trigonal SbBN₂ (P3m1); rev-vdW-DF2 (remark: doubtful: the result may have an error that comes from the set-up or the analysis); d_avg (Sb site to first-shell neighbours) 2.217 Å
Sb4PO4Cl (C2/m); DFT (PBE); d_avg (Sb site to first-shell neighbours) 2.252 Å